Calculated properties

2H-WS2, vacancy–C defect pair (VS–CS), 2H polytype, at the measured lattice, charge -1, Cs but nearly C3v symmetry
functional: PBEsol
interatomic distance d_C–W from the defect C, averaged over 3 adjacent W atoms: 1.974 Å